Calculations on InLuYF₇ (Amm2) with r2SCAN yield a directionally averaged hole effective mass (harmonic mean) of 3.865 m₀.